Computed values

the gas-phase dissociative electron attachment e⁻ + AlCl2(NiPr2) → AlCl2 + NiPr2⁻ by PBE0-D3(BJ)//ωB97X-D3(BJ) (remark: not checked against measurements) => minimum energy thermochemically required for the reaction at 0 K 3.09 eV
gas-phase dissociative electron attachment e⁻ + ZrCl(NMe2)2 → Zr(NMe2)2⁻ + Cl by B2GP-PLYP-D3(BJ)//ωB97X-D3(BJ) (remark: not checked against measurements; spin-contaminated) => minimum energy thermochemically required for the reaction at 0 K 5.22 eV
the gas-phase dissociative electron attachment e⁻ + InMe(OH) → InMe + OH⁻ by CCSD(T)//ωB97X-D3(BJ) (remark: not checked against measurements) => minimum energy thermochemically required for the reaction at 0 K 0.65 eV
reaction BFI(g) + e⁻ → BI⁺(g) + F(g) + 2e⁻ by B2GP-PLYP-D3(BJ)//ωB97X-D3(BJ) (remark: not checked against measurements) => minimum energy thermochemically required for the reaction at 0 K 14.77 eV
dissociative electron attachment to gas-phase WH$_4$ yielding H⁻ and WH$_3$ by r2SCAN-D4//ωB97X-D3(BJ) (remark: not checked against measurements) => minimum energy thermochemically required for the reaction at 0 K 2.27 eV
gas-phase ion-pair formation e⁻ + AlMe2Et → AlMeEt⁺ + CH3⁻ + e⁻ by B2GP-PLYP-D3(BJ)//ωB97X-D3(BJ) (remark: not checked against measurements) => minimum energy thermochemically required for the reaction at 0 K 9.52 eV
the gas-phase ion-pair formation e⁻ + CuMe2 → CuMe⁺ + CH3⁻ + e⁻ by CCSD(T)//ωB97X-D3(BJ) (remark: not checked against measurements) => minimum energy thermochemically required for the reaction at 0 K 9.70 eV
formation of the GeHF$_2$⁺/Cl⁻ ion pair in electron collisions with free GeHF$_2$Cl molecules by r2SCAN-D4//ωB97X-D3(BJ) (remark: not checked against measurements) => minimum energy thermochemically required for the reaction at 0 K 9.58 eV
the gas-phase dissociative ionization e⁻ + TaOI2 → TaI2⁺ + O + 2 e⁻ by B2GP-PLYP-D3(BJ)//ωB97X-D3(BJ) (remark: not checked against measurements) => minimum energy thermochemically required for the reaction at 0 K 15.54 eV
the gas-phase dissociative ionization e⁻ + GaMe(SH) → GaMe⁺ + SH + 2 e⁻ by CCSD(T)//ωB97X-D3(BJ) (remark: not checked against measurements) => minimum energy thermochemically required for the reaction at 0 K 9.87 eV
electron-impact cracking of GeCl$_3$(NH$_2$) gas to GeCl$_3$⁺ + NH$_2$ + 2e⁻ by CCSD(T)//ωB97X-D3(BJ) (remark: not checked against measurements) => minimum energy thermochemically required for the reaction at 0 K 12.09 eV
gas-phase dissociative electron attachment e⁻ + Si(O)MeCl → Si(O)Me⁻ + Cl by r2SCAN-D4//ωB97X-D3(BJ) (remark: not checked against measurements) => minimum energy thermochemically required for the reaction at 0 K 2.82 eV